Calculated properties

At the r2SCAN molecular dynamics level, the recoil ejection of Ga from the surface of bare (110)-oriented GaAs surface (25° off-normal (outward) kick at a random open azimuth on the Ga atom 0.66 Å under the highest atom, 3-fold Ga-As bonded to the surface, 1.35 nm² surface cell at 0 K) (remark: not checked against measurements; it probably has to squeeze past another atom) shows a threshold recoil energy of 6.40 eV and a threshold recoil energy normalized to the frozen-atom removal energy of 1.11.
At the r2SCAN molecular dynamics level, the recoil ejection of H from the surface of clean Mo(110) + 21.5 H/nm² (primary knock-on atom H in the topmost position, 2 H–Mo bonds to the slab, directed along the normal toward vacuum, 0.84 nm² cell, 0 K) (remark: this method missed its lab check on differences between elements' cohesive energies) shows a threshold recoil energy of 2.66 eV and a threshold recoil energy normalized to the frozen-atom removal energy of 1.01.
At the r2SCAN molecular dynamics level, the recoil ejection of F from the surface of Si(110) with one Si-H bond per outermost atom, of which 0.8 per nm² are converted to Si-F (PKA: outermost F with 1 F–Si bond to the surface, direction: outward normal, cell: 1.25 nm², temperature: 0 K) (remark: this method missed its lab check on differences between elements' cohesive energies) shows a threshold recoil energy of 6.90 eV and a threshold recoil energy normalized to the frozen-atom removal energy of 1.19.
At the r2SCAN molecular dynamics level, the recoil ejection of CuH from the surface of clean Cu(111) + 18.2 H/nm² (CuH incl. shared ligands, outward surface-normal kick, 9 Cu-Cu, 2 Cu-H, 2 H-Cu surface bonds, Cu 0.85 Å below the top atom, 0.66 nm² cell, 0 K) (remark: this method missed its lab check on differences between elements' cohesive energies; it probably has to squeeze past another atom) shows a threshold recoil energy (at which the Cu leaves as Cu) of 5.61 eV.
According to r2SCAN molecular dynamics, the recoil ejection of Si from the surface of bare 4H-SiC(11-20) (kick along the outward normal to the Si atom, which has 3 Si-C bonds to the surface and lies 0.23 Å below the highest atom, 1.07 nm² cell at 0 K) (remark: not checked against measurements) has a threshold recoil energy of 13.4 eV and a threshold recoil energy normalized to the frozen-atom removal energy of 1.22.
At the r2SCAN molecular dynamics level, the recoil ejection of SiHO2 from the surface of H-capped Si₀.₅Ge₀.₅(100)-(2×1) surface (one H per dimer atom) to which 6.5 O per nm² have been added (kick along the outward normal to the group SiHO2 as a whole with ligands that it shared with its neighbours, which has 1 Si-O, 1 O-Ge and 1 O-Si bonds to the surface and whose Si lies 1.21 Å below the highest atom, 1.22 nm² cell at 0 K) (remark: not checked against measurements; the threshold for a recoil of one of its atoms alone could be quite different) shows a threshold recoil energy of 15.4 eV and a threshold recoil energy normalized to the frozen-atom removal energy of 1.26.
At the r2SCAN molecular dynamics level, the recoil ejection of N from the surface of free monolayer of h-BN (primary knock-on atom N in the topmost position, 3 N–B bonds to the slab, directed along the normal toward vacuum, 4.06 nm² cell, 0 K) shows a threshold recoil energy of 20.2 eV and a threshold recoil energy normalized to the frozen-atom removal energy of 1.53.
At the r2SCAN molecular dynamics level, the recoil ejection of GeHCl2 from the surface of initially clean Ge(100)-p(2×2) (asymmetric dimers) with 6.3 HCl/nm² added (entire GeHCl₂ fragment knocked perpendicularly away from the surface, initially held by 1 Ge–Ge bond with its Ge atom 1.80 Å lower than the highest atom, lateral cell area 1.28 nm², 0 K) (remark: this method missed its lab check on differences between elements' cohesive energies; the threshold for a recoil of one of its atoms alone could be quite different) shows a threshold recoil energy of 3.06 eV and a threshold recoil energy normalized to the frozen-atom removal energy of 1.33.
At the r2SCAN molecular dynamics level, the recoil ejection of ZnCl from the surface of non-crystalline InGaZnO₄ with OH, rearranged, then with added HCl at an areal density of 5.2 nm⁻² (outward normal kick, whole ZnCl moiety, anchored by 1 Zn-O and 2 Zn-Cl bonds, Zn 1.47 Å below the highest atom, 1.16 nm² cell, 0 K) (remark: not checked against measurements; may be off, as the trajectory didn't conserve energy well; a learned potential made the glass; the threshold for a recoil of one of its atoms alone could be quite different) shows an ejection threshold energy, Zn leaving as ZnCl₂ of 4.11 eV.
At the r2SCAN molecular dynamics level, the recoil ejection of As from the surface of bare InAs(110) (kick along the outward normal to the As atom, which has 3 As-In bonds to the surface and is outermost, 1.57 nm² cell at 0 K) (remark: not checked against measurements) shows a threshold recoil energy of 6.51 eV and a threshold recoil energy normalized to the frozen-atom removal energy of 1.29.
According to r2SCAN molecular dynamics, the recoil ejection of Si from the surface of bare β-Si3N4(10-10) (Si atom 0.55 Å below the topmost atom, with 4 Si-N bonds to the surface, recoil along the outward surface normal, 1.32 nm² cell, 0 K) (remark: not checked against measurements) has a threshold recoil energy of 14.8 eV and a threshold recoil energy normalized to the frozen-atom removal energy of 1.10.
At the r2SCAN molecular dynamics level, the recoil ejection of In from the surface of bare (110)-oriented In₀.₅Ga₀.₅As surface (In atom 0.71 Å below the topmost atom, with 3 In-As bonds to the surface, recoil along the outward surface normal, 1.46 nm² cell, 0 K) (remark: not checked against measurements) shows a threshold recoil energy of 5.84 eV and a threshold recoil energy normalized to the frozen-atom removal energy of 1.10.